Simulation summary

Mn₆Fe₂Co₃Ge [Amm2, #38]
functional: optPBE-vdW
net magnetization: 1.86 μB per atom